Simulation summary

baddeleyite-type HfO₂, F–N defect pair (F_O–N_O), charge -1, spin 1/2, on the O site with 4 Hf at a mean 2.20 Å and the O site with 3 Hf at a mean 2.08 Å, about C1 symmetry, nucleus: Hf with 7 O at 2.05 to 2.23 Å, 3.38 Å from the atom with the most spin by HSE06 (remark: hardly checked against measurements for such a metal; the orbital term is left out, and may be large; the isotropic part lacks core polarization) → ¹⁷⁷Hf A-tensor eigenvalue of smallest magnitude 15.7 MHz, hafnium-177 hyperfine interaction tensor eigenvalue with the middle absolute value 18.5 MHz, ¹⁷⁷Hf A-tensor eigenvalue of largest magnitude 18.8 MHz